Computed values

formula & system & method & remark & result \\
\hline
Si-doped tetragonal ZrO$_2$ (P42/nmc) with 12.5% of the cation sites substituted & stress-free, one quasi-random Zr28Si4O64 cell & r²SCAN+rVV10 & the tetragonal cell is distorted, and is tetragonal only on average & effective coordination number around Si 4.2; average bond length l$_{av}$ of Si 1.684 Å; effective coordination number around Zr 6.4; average bond length l$_{av}$ of Zr 2.132 Å; effective coordination number around O 2.7; average bond length l$_{av}$ of O 2.016 Å \\
Ti on Zn's site with added H near the interface of amorphous Al2O3 on amorphous InGaZn4O7 & 2.3 Å into the amorphous InGaZn4O7 from interface 1 & TASK & one site in one model; the glass itself may hold the carrier; includes a wider rearrangement of the stack; a lower state of another sort isn't counted; the same calculation in HSE06 missed its lab check & trap energy E$_T$ − E$_V$ for the +3/+1 transition, with respect to the a-InGaZn$_4$O$_7$ valence band 2.00 eV \\
an O vacancy near the interface of amorphous HfO2 on amorphous Al2O3 & 0.5 Å into the amorphous Al2O3 from interface 2, at a site bonded to 2 Al + 1 Hf & HSE06 & one site in one model; a nearby site is lower; a lower state of another sort isn't counted; not converged with the cell's size; a lower structure may be missing; this method missed its lab check & U_eff (q = +1) -0.21 eV \\
V_O defect in the interface region of a-ZrO$_2$ on a-Al$_2$O$_3$ & 3.1 Å into the amorphous Al2O3 from interface 2, at a site bonded to 3 Al & HSE06 & one site in one model & total spin magnetization in charge state +1 1 μ_B; shortest Al···Al separation across the vacancy, charge state +1 3.12 Å; maximum Hirshfeld spin moment on a single atom (Al), charge state +1 0.33 μ_B \\